Calculations on the elementary step NH3* → NH2* + H* on NH-covered Ru(0001) with 9.8 preadsorbed NH per nm² (1.02 nm² surface supercell) with harmonic transition-state theory on optB88-vdW//rev-vdW-DF2 (remark: the same calculation in rev-vdW-DF2 missed its lab check on clean surfaces' barriers; the layer rearranges into a higher form than its reference, and a lower one may exist) yield a log10 k_fwd (s⁻¹) at 200 °C of 1.4, a log10 k_fwd (s⁻¹) at 300 °C of 3.5, a log10 k_fwd (s⁻¹) at 400 °C of 5.0, a log10 of the reverse rate constant in s⁻¹ at 300 °C, per site at unit coverages of 7.1 and a log10 of the reactive sticking coefficient at 300 °C, neglecting site blocking by the layer of -8.6.

Calculations on the reaction Mo(CH2CHCH2)Cp(CO)2* → Mo(CH2CHCH2)(CO)2* + (Cp)* on Mo(110) precovered with 1.7 (Cp) per nm² (1.75 nm² surface supercell) with harmonic transition-state theory on r2SCAN+rVV10//rev-vdW-DF2 (remark: the same calculation in rev-vdW-DF2 missed its lab check on clean surfaces' barriers; an adsorbed state may be short-lived; a lower path may have been missed; only an estimate, as no saddle converged; may be too fast, as any rise to the separated fragments isn't counted; DFT didn't follow the whole path) yield a log10 k_fwd (s⁻¹) at 200 °C of -13.6, a log10 k_fwd (s⁻¹) at 300 °C of -8.6 and a log10 k_fwd (s⁻¹) at 400 °C of -5.1.